Computed values

Crystal, Symmetry, Method, States at the Fermi level [per eV per atom]
Mn3Pd12Pt, P4/mmm, r²SCAN, 0.87
La6NiRhIr2, R3, r²SCAN, 0.70
Li4CuPu3S8, R-3m, r²SCAN, 0.60
Hf2AgN, Cmcm, r²SCAN, 0.30
Sc4CuAg, F-43m, r²SCAN, 1.03
LuCd2, P6/mmm, r²SCAN, 0.57
Y2NbPd9, P4/mmm, r²SCAN, 0.14
Ti6O, Cmmm, r²SCAN, 0.70